1. ordered Mg₀.₈Zn₀.₂S₀.₆Se₀.₄ [R3m]: HSE06 computed band gap 3.27 eV